Ca1 Rb2 Se4 Sn2 (C2/m) | PET-OMat-S (machine-learned potential) | Voigt–Reuss–Hill shear modulus: 9.10 GPa | VRH Young's modulus: 23.68 GPa | Hill-averaged Poisson ratio: 0.301 | speed of sound (longitudinal, polycrystalline): 2.750 km/s | polycrystalline transverse sound velocity: 1.468 km/s | Θ<sub>D</sub> (elastic): 151.6 K
B1 Ga1 In4 N6 (P3) | GFN1-xTB (tight binding) | Voigt–Reuss–Hill shear modulus: 42.87 GPa | VRH Young's modulus: 112.6 GPa | elastic tensor component C<sub>11</sub>: 159.2 GPa | elastic tensor component C<sub>12</sub>: 74.08 GPa | elastic tensor component C<sub>13</sub>: 62.60 GPa | elastic tensor component C<sub>33</sub>: 185.4 GPa
Cu1 H1 Se1 (Ama2) | PET-OMAD-S (machine-learned potential) | Voigt–Reuss–Hill shear modulus: 16.85 GPa | VRH Young's modulus: 45.13 GPa | Hill-averaged Poisson ratio: 0.339 | speed of sound (longitudinal, polycrystalline): 3.520 km/s | polycrystalline transverse sound velocity: 1.736 km/s | Θ<sub>D</sub> (elastic): 239.6 K
Cd6 Te7 Zn1 (R3m) | MACE-MPA-0 (machine-learned potential) | Voigt–Reuss–Hill shear modulus: 12.35 GPa | VRH Young's modulus: 33.09 GPa | elastic tensor component C<sub>11</sub>: 54.28 GPa | elastic tensor component C<sub>12</sub>: 25.69 GPa | elastic tensor component C<sub>13</sub>: 22.00 GPa | elastic tensor component C<sub>33</sub>: 61.83 GPa
Mn1 Mo5 (Cmmm) | PET-OMat-S (machine-learned potential) (remark: not the ground state) | Voigt–Reuss–Hill shear modulus: 94.87 GPa | VRH Young's modulus: 248.5 GPa | Hill-averaged Poisson ratio: 0.310 | speed of sound (longitudinal, polycrystalline): 5.911 km/s | polycrystalline transverse sound velocity: 3.104 km/s | Θ<sub>D</sub> (elastic): 418.8 K
Cd2Pb2Sb3P (C2) | PET-MAD-S 1.6 (machine-learned potential) | Voigt–Reuss–Hill shear modulus: 15.88 GPa | VRH Young's modulus: 42.22 GPa | Hill-averaged Poisson ratio: 0.329 | speed of sound (longitudinal, polycrystalline): 3.132 km/s | polycrystalline transverse sound velocity: 1.580 km/s | Θ<sub>D</sub> (elastic): 163.1 K
Mn4 Si1 V3 (Pmmm) | MACE-MPA-0 (machine-learned potential) | Voigt–Reuss–Hill shear modulus: 108.3 GPa | VRH Young's modulus: 280.5 GPa | Hill-averaged Poisson ratio: 0.295 | speed of sound (longitudinal, polycrystalline): 7.249 km/s | polycrystalline transverse sound velocity: 3.910 km/s | Θ<sub>D</sub> (elastic): 571.8 K
Mg2 O7 V2 (C2/m) | SevenNet-0 (machine-learned potential) | Voigt–Reuss–Hill shear modulus: 34.20 GPa | VRH Young's modulus: 91.71 GPa | Hill-averaged Poisson ratio: 0.341 | speed of sound (longitudinal, polycrystalline): 6.713 km/s | polycrystalline transverse sound velocity: 3.300 km/s | Θ<sub>D</sub> (elastic): 473.9 K